Calculated properties

r2SCAN meta-GGA predicts that ordered Mg0.7Zn0.3 (P63mc, no. 186) has a real part of the dielectric constant at a wavelength of 633 nm of -30 and an imaginary part of the relative permittivity at 633 nm of 20.